Computed values

We ran TASK on an O vacancy near the interface of monoclinic HfO2(001) on amorphous SiO2 (0.8 Å into the monoclinic HfO2 from interface 2) (remark: one site in one model; the defect moves or rebonds away from this site; the same calculation in HSE06 missed its lab check) and found that its ε(+2/0) − E_VBM (monoclinic HfO2) is 4.10 eV.